Computed values

We ran vdW-DF-cx on platinum at the copper position in intermetallic AgCu2Ga2 (space group P4/mbm) (1 in every 12 substituted) and found that its DOS within ~0.4 eV of EF is 0.221 states/eV per atom.

We ran BEEF-vdW on rhodium platinum boride (RhPt2B) (space group Pmmn) and found that its DOS within ~0.4 eV of EF is 0.699 states/eV per atom.

When barium strontium silicide (BaSr3Si6) (space group Amm2) is calculated with r²SCAN, the DOS within ~0.4 eV of EF is 0.430 states/eV per atom.

When La substituting for Ba (site 1 of 2) in BaAlGe (space group P63/mmc) (1 in 16) is calculated with GGA-PBEsol, the DOS within ~0.4 eV of EF is 0.504 states/eV per atom.